monoclinic HfO2(010) between Pt(111) electrodes, Pt atom (bonded to 9 Pt at 2.72 to 2.94 Å; in the electrode's outer plane) in a stack by LAK ΔSCF on r2SCAN geometries (remark: atoms' shifts narrowly missed their lab check; one small model of the interface) → core-level Pt 4f binding-energy shift (relative to the mean line inside the electrode) -0.47 eV